{"compound": "Rb2MgCdF6", "space_group": "Fm-3m", "system": "(110) surface, 9.0 Å film", "method": "HSE", "computed band gap [eV]": 4.91}
{"compound": "V3 W5 (110)", "space_group": "P4/mmm, tetragonal", "system": "slab thickness = 6.5 Å", "method": "HISS", "computed band gap [eV]": 0.00}
{"compound": "Hg1 Mg1 S3 Zn1 (010)", "space_group": "Imm2, orthorhombic", "system": "slab thickness = 8.0 Å", "method": "DFT-LDA", "computed band gap [eV]": 1.48}
{"compound": "Al2 Ga1 V5", "system": "thin film exposing the (100) face, thickness ≈ 9 Å, indexed as {110} in the underlying tetragonal cell", "method": "r²SCAN", "computed band gap [eV]": 0.00}